Simulation summary

hexagonal Ru (ruthenium) [P6_3/mmc, hexagonal], interstitial carbon paired with off-centre substitutional chlorine on the ruthenium site, pair at 2.46 Å in a cell of 96 lattice sites, no bridging host atoms, 5 Ru in the first shell of C, 3 in that of Cl by r²SCAN → relaxation volume change ΔV_rel on pairing -1.1 Å^3, largest displacement among the host lattice atoms 0.18 angstrom, QTAIM atomic charge q(C) -0.75 e, shortest C-Ru interatomic distance 1.98 angstrom, QTAIM atomic charge q(Cl) -0.45 e, shortest Cl-Ru interatomic distance 2.19 angstrom